Simulation summary

- MgSbSe2I (C2/m): r2SCAN (remark: without LO-TO splitting) ω_max(Γ) 260 cm^-1
- hafnium titanium aluminum boride (HfTi2AlB) (P4/mmm): r2SCAN (remark: without LO-TO splitting) ω_max(Γ) 694 cm^-1